First-principles data

- Mo (Im-3m), Si-C pair (Si on Mo's site and interstitial C), 108-site supercell, 3.54 Å apart, sharing 2 host neighbours, C beside 6 Mo: r²SCAN shortest C-Mo interatomic distance 1.95 angstrom